SiSe (space group Cmc21), (010) surface | r2SCAN+D4 | surface energy γ: 0.12 J m⁻²
half-Heusler LiGaSn | r2SCAN+rVV10 | ΔHf: -0.31 eV per atom
NiAs-type MnSb(21-30) surface | DFT (r2SCAN) | surface energy γ: 0.90 J m⁻²
L12 TaIr3 (space group Pm-3m), dilute Cu solute | DFT (r2SCAN) | solution energy of Cu: 0.48 eV | Cu dissolution enthalpy under solute-saturated conditions: 0.48 eV | volume change per Cu solute atom: -1.6 Å³ | enthalpy of solution at saturation relative to that from the pure element: 0.00 eV
Pb2BrCl3 (space group C2/m) | hybrid DFT (HSE06) | calculated direct gap Eg^dir: 4.06 eV
Ti2SiB (space group P63/mmc) | DFT (r2SCAN) | crystallographic density Dx: 4.02 g/cm3 | cohesive energy (E_coh): 5.59 eV per atom | electronic density of states at the Fermi level N(EF): 0.283 per eV per atom
BiPd3O6 (space group Cmmm), neutral O vacancy | DFT (r2SCAN) | change in net spin moment caused by a single vacancy: 0.00 μB
MgSnAsP (space group I212121), Zn in an interstitial position | the study of a defect in HSE06 (with r2SCAN+rVV10's lattice and size correction) | depth of the defect donor level from the conduction band edge (HSE06 hybrid functional): 0.14 eV | deepest defect level from the nearest band edge (HSE06): 0.62 eV
Ni6Zn2B (space group Fm-3m) | r2SCAN+rVV10 | bulk modulus B0: 204 GPa
BaDy2O4 (space group Pnma), neutral O vacancy, O-rich | DFT (r2SCAN) | formation energy E_f: 7.06 eV
Ni9GaB8 (space group Cmcm) | revTPSS | magnetic moment per atom: 0.00 μ_B/atom
Tb2Ir5P2 (space group P4/mmm) | DFT (r2SCAN) | G-modulus: 118 GPa | elastic modulus (E): 296 GPa